polar orthorhombic (Pca21) Hf0.5Zr0.5O2 with Y on 6.25% of the cation sites and compensating vacancies on 1.56% of the O sites, clamped to the polar phase's (001) plane at +3% biaxial strain, in its own lowest orientation, one quasi-random Hf15Zr15Y2O63 cell by HSE06 on r2SCAN+rVV10 geometries (remark: not checked against measurements) => computed E_g (counting any defect levels) 4.98 eV
free pair of neutral scandium and krypton atoms, unrestricted formalism, lowest electronic state obtained by scalar-relativistic r2SCAN => ⟨S^2⟩ at 0.6 Å separation 0.75, ⟨S^2⟩ at 0.7 Å separation 0.75, ⟨S^2⟩ at 0.8 Å separation 0.76, ⟨S^2⟩ at 0.9 Å separation 0.75, ⟨S^2⟩ at 1 Å separation 8.76, ⟨S^2⟩ at 1.1 Å separation 8.76
theta-Al2O3 in C2/m, vacancy of O, in its lowest form at each charge by r²SCAN (remark: not checked against measurements) => relaxation volume of the defect with charge 0 -1.8 Å³, rate of change of formation energy with (001) in-plane biaxial tensile strain at charge 0 57 meV/%, strain derivative of the defect formation energy under uniaxial tension along [100], charge state 0 -14 meV/%
amorphous SiO₂ with a surface OH concentration of 4.1 per nm², reaction O-H* + SiMe3(NMe2) → O-SiMe2(NMe2)* + CH4 (first ligand exchange), 1.45 nm² supercell by r2SCAN+rVV10 (remark: one patch of a glass that a learned potential made) => R(H-C) in the transition-state geometry, new bond 1.13 Å, R(Si-O) in the transition-state geometry, new bond 2.76 Å, TS bond length of the O–H bond that is cleaved 1.90 Å, TS bond length of the Si–C bond that is cleaved 2.48 Å, lower-bound estimate of the transition structure's imaginary frequency 55 cm⁻¹
Pt in Fm3̄m, pure shear stress on the (001) plane in the [100] direction by r²SCAN (remark: a lower, probably false magnetic state was set aside) => relative volume change at 5.2% shear strain 0.2 %, relative volume change at 7% shear strain 0.3 %, relative volume change at 10.5% shear strain 0.6 %
Gd-doped wurtzite Al₀.₆₇Sc₀.₃₃N with Gd on 4.17% of cation sites, no applied stress, one SQS realization with cell contents Al₃₀Sc₁₆Gd₂N₄₈, uniformly poled (one domain) by LDA (remark: not checked against measurements) => second-order elastic constant C11 295 GPa, second-order elastic constant C12 158 GPa, second-order elastic constant C13 139 GPa, second-order elastic constant C33 178 GPa, second-order elastic constant C44 99 GPa
Ni-substituted polar orthorhombic HfO₂ with Ni on 9.38% of cation sites and 4.69% of the O sites vacant to compensate it, zero stress, one Hf₂₉Ni₃O₆₁ SQS supercell, coherent switching path through the t-phase by LDA (remark: not checked against measurements; probably an upper bound; an electronic state is unsure) => energy barrier to polarisation reversal, ΔE_b 38.5 meV per formula unit
β-ZrF4(100), reaction Zr(C2H5)* + F* + C2H6(g) → Zr(C2H5)2* + HF(g) at a top Zr atom (originally bonded to 6 F), 1.54 nm² cell by rev-vdW-DF2//r2SCAN+rVV10 (remark: not checked against measurements) => ΔE_uptake of the ligand 2.76 eV
free pair of neutral argon and ruthenium atoms, lowest-energy state found, classical scattering from the repulsive branch, Ru incident on Ar at rest, as a function of laboratory energy by scalar-relativistic r2SCAN (remark: not checked against measurements) => nuclear stopping cross section at 353 eV 554 eV Å², nuclear stopping cross section at 1059 eV 1030 eV Å², nuclear stopping cross section at 3530 eV 1830 eV Å², nuclear stopping cross section at 10590 eV 2670 eV Å²
polar orthorhombic (Pca21) HfO2 with Ti on 6.25% of the cation sites, (001) film at -3% biaxial strain, one quasi-random Hf30Ti2O64 cell, uniform polarization reversal through the tetragonal structure by LDA (remark: not checked against measurements; the tetragonal structure is no minimum here, so the path may pass by others) => energy barrier to polarisation reversal, ΔE_b 86.7 meV per formula unit, energy of the switched state relative to the initial state, with the dopant sites unchanged 2.1 meV per formula unit, P_s along c (ΔP/2) 66.6 μC cm⁻²
Cl-substituted bixbyite Y₂O₃(111) (initially bare, 4.6 O nm⁻² replaced, 2 Cl for each), removal of one surface atom as YCl3(g), 1.94 nm² supercell by r2SCAN+rVV10 (remark: not checked against measurements; a rebuilt layer, which a real surface needn't reach; an upper bound) => E_rem, lowest value among the sites found, any ligands sourced from the surface 4.46 eV
amorphous HfSiO₄ with one added Cu atom, mean over the most stable site of each cell by DD-PBE0 on r2SCAN geometries (remark: not checked against measurements; a learned potential made the glass; a charge between them is left out, as it didn't stay on the guest) => charge-state transition level (-1/+1) referenced to the VBM 5.53 eV
fragmentation CHCHCHCHC(a) → CHCHCHC(a) + CH(a) on (210)-oriented TiSi with silicon termination (axis convention b < c < a) by harmonic transition-state theory on RPBE//rev-vdW-DF2 (remark: the barrier may be too low, as DFT didn't follow the whole path) => 200 °C forward rate constant, log10(k/s⁻¹) 0.3, 300 °C forward rate constant, log10(k/s⁻¹) 2.5, 400 °C forward rate constant, log10(k/s⁻¹) 4.1, log10 of the reverse rate constant in s⁻¹ at 300 °C, per site at unit coverages 2.3
amorphous In-Ga-Zn oxide (In:Ga:Zn = 1:3:2), O atom (bonded to 1 Ga and 2 Zn at 1.78 to 1.96 Å), defect-free, quenched sample 3 by LAK on r2SCAN geometries (remark: such values missed their lab check; a learned potential made the glass) => ¹⁷O quadrupole coupling constant (C_Q) 5.13 MHz
SrPd₅ in P6/mmm, monocrystalline with (0001) top facet, current flow in the plane of that facet and normal to [112̄0], zero surface specularity by r2SCAN + a Boltzmann size-effect model (remark: not checked against measurements; its bulk resistivity comes from a calculation that missed its lab check) => resistivity at 295 K for a film thickness of 5 nm 28.0 micro-ohm cm, resistivity at 295 K for a film thickness of 10 nm 25.2 micro-ohm cm, resistivity at 295 K for a film thickness of 20 nm 23.6 micro-ohm cm
(0001) surface of ruthenium with all fcc hollow sites occupied by hydrogen atoms, reaction Ru(EtCp)2 → C14H17Ru* + H* (by C-H scission; Ru(EtCp)2 = bis(ethylcyclopentadienyl)ruthenium), supercell area 1.01 nm², p_gas = 10 Pa by transition-state theory on rev-vdW-DF2//r2SCAN+rVV10 (remark: this method missed its lab check on sticking probabilities; another reaction may be faster; assumes that the H is carried off) => common logarithm of the net per-site reaction rate in s⁻¹ at 150 °C, competition from other reactions ignored -10.9, common logarithm of the net per-site reaction rate in s⁻¹ at 250 °C, competition from other reactions ignored -9.0, common logarithm of the net per-site reaction rate in s⁻¹ at 350 °C, competition from other reactions ignored -7.7, common logarithm of the net per-site reaction rate in s⁻¹ at 450 °C, competition from other reactions ignored -6.8